Computed values

Calculations on N2/Ru(0001) precovered with tmm at a density of 2.9 nm⁻² (1.02 nm² cell, tmm: trimethylenemethane) with rev-vdW-DF2 yield a closest N(ads)–Ru(surf) contact of 1.93 Å and an internal N-N bond length of the adsorbate of 1.13 Å.